Simulation summary

When cupric selenide (space group R-3m, rhombohedral) is calculated with r2SCAN meta-GGA, the formation energy is -0.1 eV per atom. In experiments on CuSe (α, P63/mmc), the formation enthalpy is -39.5 kJ/mol, or -0.205 eV/atom (298.15 K, direct synthesis calorimetry).